crystal  case  functional  remark  result
aqueous cleavage of the Si-N bond of Si(NH2)2-NH in the ring Si(NH2)2NH(SiH2NH)2 (a cluster model of silicon nitride) by water  associative route in pure H₂O, 3 explicit waters in addition to the reactants  ωB97M-V/SMD//B3LYP-D4  this method missed its lab check  ΔG of the reactant complex vs. separated reactants (25 °C) 14.5 kJ/mol; Gibbs free energy change at 25 °C from the separated reactants to transition state 1 (Si-O bond-forming step) 78.9 kJ/mol; Gibbs free energy of the first intermediate (adduct) relative to the separated reactants at 25 °C 2.4 kJ/mol; Gibbs free energy change from the isolated reactants to the second transition state (hydrogen transfer) at 25 °C 37.8 kJ/mol; ΔG of the second intermediate vs. separated reactants (adduct, 25 °C) 35.9 kJ/mol; ΔG$_{PC}$ relative to isolated reactants (T = 25 °C) -40.2 kJ/mol
Si0.5Ge0.5(100)-(2×1), with one H on each dimer atom  etch step (*GeH)(*Si)2SiH + HCl(g) → (*GeH)(*Si)SiHCl + *SiH (HCl breaking the Si-Si back bond), at the Si that starts bonded to H at 1.49, Si at 2.35, Si at 2.36 and Ge at 2.46 Å, whose 2.36 Å bond breaks, 1.22 nm² cell  rev-vdW-DF2//r2SCAN+rVV10  not checked against measurements; one random arrangement of the alloy  reactant adsorption energy (negative if bound) -0.18 eV; energy of reaction (infinitely separated reactants to product) -0.31 eV